Computed values

| crystal | space group | system | method | remark | result |
|---|---|---|---|---|---|
| β-silicon nitride | P6₃/m | germanium-for-silicon substitution, charge state 0 | DFT (r2SCAN) | - | average Bader charge of 4 N atoms 1.8 Å from the defect center -2.10 e; average Bader charge of 2 Si atoms 2.9 Å from the defect center 3.11 e; average Bader charge of 2 Si atoms 3.0 Å from the defect center 3.11 e; N Bader charge (one atom, 3.1 Å from the defect center) -2.33 e; average Bader charge of 4 Si atoms 3.1 Å from the defect center 3.11 e; N Bader charge (one atom, 3.3 Å from the defect center) -2.33 e |
| a-SiO₂ functionalized with OH at 4.1 groups/nm² | - | N atom (in a molecule with no bond to the surface; bonded to 2 C and Sn; accepting an H bond from O) of intact adsorbed Sn(NMe2)4, adsorbate coverage of 0.69 per nm² | r²SCAN on r²SCAN+rVV10 geometries | one small patch, and a learned potential made the glass; the surface is metastable, as it has a lower form; at best metastable, as a reacted form is lower | initial-state Bader charge of N (no core hole) -1.24 e; final-state Bader charge of N, including the core-hole charge -1.18 e; gain in QTAIM electron population of the adsorbate due to the core hole (exaggerates the charge transfer) 0.13 |